Calculated properties

With HSE06-D3//r²SCAN+rVV10, we obtain for NH on clean Ge(100)-p(2×2) with buckled dimers (coverage 0.78 per nm², intact) (remark: the same calculation in r2SCAN+rVV10 missed its lab check; at best metastable, as a reacted form is lower in r2SCAN+rVV10) an adsorption energy (negative if bound) of -3.63 eV. Calculations on MeCpH adsorbed on Ir(111) (MeCpH: 1-methylcyclopentadiene) with r²SCAN+rVV10//rev-vdW-DF2 (remark: the same calculation in rev-vdW-DF2 missed its lab check) yield an adsorption energy E$_{ads}$ (negative = bound) of -2.93 eV and an energy of formation from CH$_{4}$(g) and H$_{2}$(g) of 4.38 eV. With r²SCAN+rVV10, we obtain for MoO2Cl2 adsorbed on Ru(0001), with a full layer of H in fcc hollows (coverage 0.99 per nm², intact) (remark: not checked against measurements) an adsorption energy (negative if bound) of -0.48 eV. Calculations on TaCl$_{5}$ adsorbed on hydroxylated m-ZrO$_{2}$(-111), 4.5 bridging OH nm⁻² (coverage 0.75 per nm², intact) with rev-vdW-DF2//r²SCAN+rVV10 (remark: not checked against measurements; a bond of the surface opens) yield an adsorption energy (negative if bound) of -2.48 eV. With optB88-vdW//rev-vdW-DF2, we obtain for MoOBr adsorbed on Mo(110) (remark: the same calculation in rev-vdW-DF2 missed its lab check) an adsorption energy E$_{ads}$ (negative = bound) of -6.04 eV and a formation energy relative to Mo(s), HBr(g), H$_{2}$O(g) and H$_{2}$(g) of -2.93 eV. Calculations on Hf(NMe2)4 adsorbed on bare bixbyite In2O3(111) (coverage 0.56 per nm², intact) with HSE06-D3//r²SCAN+rVV10 (remark: not checked against measurements) yield an adsorption energy (negative if bound) of -3.39 eV. Calculations on ClF$_{3}$ on the Si(100)-(2×1):F surface, one F on every dimer atom (coverage 0.85 per nm², intact) with rev-vdW-DF2//r²SCAN+rVV10 (remark: not checked against measurements; at best metastable, as a reacted form is lower in r2SCAN+rVV10) yield an adsorption energy (negative if bound) of -0.46 eV. Calculations on MoOCl$_{4}$ adsorbed on hydroxylated α-cristobalite SiO$_{2}$(101) with 4.9 single Si–OH groups per nm² (coverage 0.61 per nm², intact) with HSE06-D3//r²SCAN+rVV10 (remark: the same calculation in r2SCAN+rVV10 missed its lab check) yield an adsorption energy (negative if bound) of -1.00 eV. With rev-vdW-DF2, we obtain for CpH adsorbed on Rh(111) precovered with 7.9 CO per nm² (1.01 nm² cell) (remark: this method missed its lab check on clean surfaces) an adsorption energy E$_{ads}$ (negative = bound) of -1.91 eV and a change in E$_{ads}$ with respect to the pristine surface (positive = less strongly bound) of 0.38 eV. Calculations on dicobalt hexacarbonyl tert-butylacetylene adsorbed on hydroxylated α-Al2O3(0001), with 15.3 bridging OH per nm² (coverage 0.73 per nm², intact) with r²SCAN+rVV10 (remark: not checked against measurements) yield an adsorption energy (negative if bound) of -1.05 eV. With rev-vdW-DF2//r²SCAN+rVV10, we obtain for the NH$_{3}$/β-Si$_{3}$N$_{4}$(0001) adsorption system, bare surface (coverage 0.67 per nm², intact) (remark: not checked against measurements; the surface is metastable, as it has a lower form) an adsorption energy (negative if bound) of -2.72 eV. Calculations on adsorbed N atom on the bare (110) surface of tungsten (coverage 0.88 per nm²) with vdW-DF2 (remark: the same calculation in r2SCAN+rVV10 missed its lab check) yield an adsorption energy (negative if bound) of -6.60 eV and an adsorption energy E$_{ads}$, with ½ E(N$_{2}$) as the adsorbate reference of -1.48 eV. With vdW-DF2, we obtain for BH$_{3}$ adsorbate on a clean CoSi$_{2}$(111) substrate ending in a Si/Co/Si trilayer (coverage 0.91 per nm², intact) (remark: not checked against measurements; counts from the monomer, though the vapour can be largely dimers) an adsorption energy (negative if bound) of -0.76 eV. Calculations on hexafluoroacetylacetone (enol) adsorbed on bare monoclinic HfO2(-111) (coverage 0.76 per nm², intact) with rev-vdW-DF2//r²SCAN+rVV10 (remark: not checked against measurements; at best metastable, as a reacted form is lower in r2SCAN+rVV10) yield an adsorption energy (negative if bound) of -1.95 eV. With RPBE//rev-vdW-DF2, we obtain for CH$_{2}$CCHCCH* on Al/Co-terminated CoAl(110) (remark: the same calculation in rev-vdW-DF2 missed its lab check) an adsorption energy E$_{ads}$ (negative = bound) of -3.01 eV and an energy of formation from CH$_{4}$(g) and H$_{2}$(g) of 6.64 eV. Calculations on MoCl5 adsorbed on Si-terminated tetragonal MoSi2(112) precovered with 16.9 Si per nm² (1.24 nm² cell) with r²SCAN+rVV10//rev-vdW-DF2 (remark: the same calculation in rev-vdW-DF2 missed its lab check on clean surfaces; the surface itself rearranges; the layer rearranges into a lower form than its reference; the layer has a lower arrangement that the search missed) yield an adsorption energy E$_{ads}$ (negative = bound) of -3.83 eV.